We ran r²SCAN on ordered W0.5Mo0.5N [Cc] (+1.5% biaxial (010) strain at constant perpendicular cell length) and found that its average nearest-neighbor distance is 2.171 Å, its minimum first-shell distance around Mo is 2.148 Å and its longest Mo bond length in the first coordination shell is 2.288 Å.
We ran SCAN on In2GaSb3 [P-3m1] and found that its density of states within about 0.2 eV of the Fermi energy is 0.576 states/eV per atom.